Compound & Space group & System & Method & Remark & Result \\
\hline
MgZnSe$_{2}$ & P-4m2 & P interstitial, an ordered alloy, with the pure elements as reservoirs & r²SCAN+rVV10 with HSE06 band edges & a lower state may be missing; not checked against measurements & defect formation energy with E$_{F}$ halfway between the VBM and CBM 2.81 eV; lowest-formation-energy charge state at midgap 0.00 e \\
formation of SiH$_{3}$SiHSiH$_{3}$* and H* from Si$_{3}$H$_{8}$* on the Ni/Si-terminated NiSi(111) slab with Cl preadsorbed at an areal density of 6.9 nm⁻² & - & 1.16 nm² cell & harmonic transition-state theory on RPBE//rev-vdW-DF2 & no saddle was found on the path & common logarithm of the reaction probability per surface collision from the gas phase at 300 °C, layer blocking not included -23.0 \\
SiO$_{2}$ (amorphous, surface OH: 4.1 nm⁻²) & - & band of the bend of OH bonded to Si (mixed with the motion of the slab's own bonds; the 2nd highest in wavenumber of 3 such; one mode per cell) at the reacting site after the step O-H* + O-MoCl4* → (O)2MoCl3* + HCl (earlier: MoCl5 binds at O-H and loses Cl as HCl), 1.5 nm² cell & r²SCAN+rVV10 & one small patch, and a learned potential made the glass; the product may have lower forms & portion of the band attributable to the stated motion 72 % \\
NH$_{2}$/OH/NH-terminated amorphous Si$_{2}$N$_{2}$O (1.7, 3.4 and 3.4 groups/nm², respectively) & - & band of the antisymmetric Si-N stretch of NH bonded to two Si (mixed with the Si-N stretch of NH2 bonded to Si; 3 modes per cell), 1.2 nm² cell & r²SCAN+rVV10 & such values missed their lab check in r2SCAN+rVV10; one small patch, and a learned potential made the glass & intensity-weighted band center in the harmonic approximation 901 cm^-1 \\
the gas-phase protolysis RhClI2 + HI → RhI3 + HCl & - & - & ωB97X-D3(BJ) & a ground state's spin is unsure & r(Rh–Cl) of the reacting bond in the first reactant 2.16 Å; MBO of the reacting Rh–Cl bond in reactant 1 1.10; atomic charge of Rh in the first reactant from Hirshfeld population analysis 0.32 e \\
GaN (wurtzite), Be content 12.5% and Ge content 12.5% of cation sites & - & stress-free, one quasi-random Ga36Be6Ge6N48 cell & HSE06 & not checked against measurements & static dielectric constant perpendicular to c at fixed strain 9.63; static dielectric constant along c at fixed strain 10.82 \\
h-BN-like bulk ZnO (layers kept flat) with 4.17% of the cations replaced by Na and 2.08% of the O atoms removed for charge compensation & - & stress-free, one quasi-random Zn46Na2O47 cell & r²SCAN & not checked against measurements & relative energy with respect to the wurtzite phase 94.0 meV per formula unit \\
amorphous In-Zn oxide (In:Zn = 2:1) & - & In atom (bonded to 5 O and 1 H; to 6 O without the defect; 2.26 Å from the defect) at an O vacancy holding one H (charge -1; as H on metal; the missing O was bonded to 3 In and 1 Zn; nearest metals In at 1.8 Å, In at 2.3 Å, Zn at 2.7 Å, In at 3.7 Å and In at 3.8 Å) & LAK on r²SCAN geometries & such values missed their lab check, which had only other elements; a learned potential made the glass; it may ionize in a larger cell; metals trap two of the electrons, and in HSE06 such forms are almost never as stable as charge +1 & ¹¹⁵In nuclear quadrupole coupling constant (C_Q) 237 MHz \\
reaction step from RhCl(PF3)2* and Al(CH3)2* to Al(CH3)2Cl* and Rh(PF3)2* on the Rh(100) facet & - & - & harmonic transition-state theory on rev-vdW-DF2 & this method missed its lab check on barriers; a ligand is bound by another atom than usual & log10 of the reverse rate constant in s⁻¹ at 300 °C, per site at unit coverages 10.0 \\
AlN with dual cation substitution by Li (16.7%) and P (16.7%) in the layered-hexagonal (h-BN-type) phase, layers held planar & - & stress-free, one quasi-random Al32Li8P8N48 cell & r²SCAN+rVV10 & - & crystal volume per cation-sublattice site 19.06 Å^3; c/a 1.252 \\
IrO$_{2}$ & P4$_{2}$/mnm & rutile-type structure, in shear on (110) along [001], other stresses relaxed & r²SCAN & - & ε$_{⊥}$ (normal to the slip plane) at shear strain γ = 21% 0.9 %; ε$_{⊥}$ (normal to the slip plane) at shear strain γ = 24.5% 1.4 %; ε$_{⊥}$ (normal to the slip plane) at shear strain γ = 28% 2.1 % \\
gas-phase formation of WH$_{2}$Cl$_{4}$ and SiH$_{3}$Cl from WHCl$_{5}$ and SiH$_{4}$ via ligand exchange & - & - & ωB97X-D3(BJ) & - & r_W–H (new bond in product 1) 1.66 Å; Mayer bond order of the new W-H bond in the first product 0.90; Hirshfeld partial charge on the W atom of the first product 0.48 e; distance between the newly bonded Si and Cl atoms in the second product 2.05 Å; Si–Cl Mayer bond order in the second product (new bond) 1.13; Hirshfeld charge on Si in the second product 0.34 e \\
amorphous In-Ga-O with In:Ga = 1:1 & - & O atom (bonded to 2 In and 2 Ga; 3.87 Å from the defect) at interstitial H (charge +1; as a hydroxyl; nearest metals Ga at 2.4 Å, Ga at 2.4 Å, In at 2.8 Å, In at 2.9 Å and Ga at 3.0 Å) & r²SCAN & such values missed their lab check; a learned potential made the glass; includes a lasting rearrangement of the glass & ¹⁷O quadrupolar coupling constant C_Q -1.97 MHz; asymmetry parameter of the nuclear quadrupole interaction 0.48 \\
gaseous GaH2(AsH3) & - & name: (arsine)dihydridogallium & binary-encounter-Bethe (BEB) theory on G0W0 levels//ωB97X-D3(BJ) & this method missed its lab check & σ$_{max}$ (total electron-impact ionization) 10.1 Å² \\
NiAl & Pm-3m & F randomly substituted for Ni, 2.8 per 100 lattice sites, or 6% of the Ni sites, atoms at rest, averaged over directions & r²SCAN + Kubo-Greenwood on PBEsol geometries & many defects may have changed form on relaxing & residual resistivity ρ$_{0}$ 30.8 μΩ·cm; residual electrical resistivity normalized by defect concentration 11 μΩ cm per % of sites \\
amorphous Ga-Zn oxide (Ga:Zn = 5:1) & - & H atom (of a hydroxyl; nearest O at 0.972 and 2.17 Å; its O has Ga at 1.89 Å (which has 4 O), Ga at 1.92 Å (4 O)) at interstitial H (charge +1; as a hydroxyl; nearest metals Ga at 2.4 Å, Ga at 2.5 Å, Ga at 2.9 Å, Ga at 3.1 Å and Zn at 3.3 Å) & LAK on r²SCAN geometries & such values missed their lab check, which had only other elements; a learned potential made the glass & ²H C_Q 0.276 MHz; asymmetry parameter of the nuclear quadrupole interaction 0.10 \\
Al$_{3}$Zr & I4/mmm & freestanding 0.44 nm (101) film, D023 structure, 9 atomic layers, both faces Al-terminated and cut 0.49 Å above the next Al layer & RPBE on rescaled r²SCAN geometries & this method missed its lab check on elements' work functions; the relaxation wasn't fully converged & WF 4.21 eV \\
Nb on Mo's site beside O on Se's site in free-standing monolayer 2H-MoSe$_{2}$ & - & - & HSE06 & such sites, shapes and spins missed their lab check & net spin magnetic moment (q = +1) 0.0 μB; nearest-neighbour Nb–O distance in charge state +1 1.96 Å; Bader charge on Nb (q = +1) 1.72 e; nearest-neighbour O–Nb distance in charge state +1 1.96 Å; Bader charge on O (q = +1) -1.14 e; net spin magnetic moment (q = 0) 1 μB \\
gas-phase dissociative ionization e⁻ + MnCp(CO)2(OH2) → Mn(CO)2(OH2) + Cp⁺ + 2 e⁻ & - & - & B2GP-PLYP-D3(BJ)//ωB97X-D3(BJ) & not checked against measurements; the double hybrid and the other functionals disagree & thermodynamic threshold (T = 0 K) 13.45 eV \\
glassy GeSe$_{2}$ & - & one CH4 molecule, at one cell's bottleneck, centred 2.5 Å from the nearest atom of the undisturbed glass, closest contact H to Se 2.51 Å, at the transition state & r²SCAN+rVV10 & a learned potential made the glass & net Bader charge on the molecule -0.03 e; maximum bond length in the molecule 1.090 Å; maximum atomic displacement of the glass 0.78 Å; strain energy stored in the glass 0.58 eV \\
atom of chlorine bound to the Si-terminated (112) face of tetragonal WSi$_{2}$ already covered with 12.1 extra silicon atoms per square nanometer & - & 1.24 nm² cell & rev-vdW-DF2 & the surface itself rearranges & net adsorbate charge (Bader partitioning of the electron density) -0.73 e; work function change upon adsorption, ΔΦ 0.14 eV; harmonic ν$_{max}$ of the adsorbate 319 cm^-1 \\
CH$_{3}$CH$_{2}$OH adsorbed on Ru(0001) precovered with 1,5-cyclooctadiene at 1.3 molecules per nm² & - & 1.59 nm² cell, cod: 1,5-cyclooctadiene & rev-vdW-DF2 & this method missed its lab check on clean surfaces; the clean surface's cell may differ in width; it binds differently on the clean surface & change in E$_{ads}$ with respect to the pristine surface (positive = less strongly bound) 0.15 eV \\
gas-phase dissociation As(NEtMe)2(OH) → As(NEtMe)(OH) + NEtMe & - & - & r²SCAN-D4//ωB97X-D3(BJ) & not checked against measurements & BDE at 0 K 2.29 eV \\
GaN & - & Sc on the Ga site next to F on the N site, net spin 0 μB at charge +2 and 1 μB at charge +1 & DD-r²SCAN & one charge is never the lowest (negative U); from an extrapolated curve; such values missed their lab check & Franck–Condon energy E$_{FC}$ in final charge state +1, from the ground-state geometry of initial charge state +2 1.45 eV \\